DFT results

Q: What does DFT-PBEsol give for Mg₂RuSn(0001) surface [P6₃/mmc] (8.6 Å slab)?
A: The density of states within about 0.2 eV of the Fermi level is 0.605 states/eV per atom.

Q: What does DFT (r2SCAN) give for V₃Cr₂Al₂ [R3̄m] (remark: doubtful)?
A: The density of states within about 0.2 eV of the Fermi level is 0.634 states/eV per atom, the spin polarisation near the Fermi level is 49.50 % and the largest spin moment on one atom is 2.390 μB.

Q: What does DFT-PBEsol give for Mg₂LaPt(010) surface [Cmcm] (5.2 Å slab) (remark: doubtful)?
A: The density of states within about 0.2 eV of the Fermi level is 0.787 states/eV per atom.

Task: estimate the DFT (LDA) result for Ni₂AuSn₄(112̄0) surface [R3̄m] (10.5 Å slab).
Answer: density of states within about 0.2 eV of the Fermi level 0.497 states/eV per atom